We ran GFN1-xTB (tight binding) on In3Ga2N5 [R3m] and found that its single-crystal elastic constant C44 is 33.67 GPa, its polycrystalline Poisson's ratio ν (Hill average) is 0.311 and its Vickers hardness (empirical model) is 5.496 GPa.
When In2 Se5 [C2/m, No. 12] is calculated with rev-vdW-DF2, the calculated electronic band gap is 0.67 eV.